Li6UHf2N6 [P-31m] / r²SCAN / mean atomic volume: 10.5 Å^3/atom
Ga4Al2O9 [C2/m] / HSE / formation energy from the elements: -2.34 eV atom⁻¹
La2MgSiO6 [R-3] / a fit to the RPA's screening (on r2SCAN's bands) / reciprocal screening length: 1.50 Å⁻¹
In2O3 [R-3m] / r2SCAN+rVV10 / net magnetization: 0.00 μB/atom
MgPt4Sn [I4/mmm] / GGA-PBEsol / mean atomic volume: 17.6 Å^3/atom
Ba2SrTi2O7 [R-3m] / HSE / computed bandgap energy: 5.13 eV
K6In2NHS5 [P1] / HSE / computed bandgap energy: 3.32 eV
ordered IrTe1.5S0.5 [P6_3mc] / r2SCAN+rVV10 / formation energy from the elements: -0.23 eV atom⁻¹